Task: estimate the PET-OMat-S (machine-learned potential) result for Ru4AlGaO8 (F-43m).
Answer: longitudinal speed of sound in a polycrystal 5.887 km/s, transverse speed of sound in a polycrystal 2.189 km/s and elastic Debye temperature 332.5 K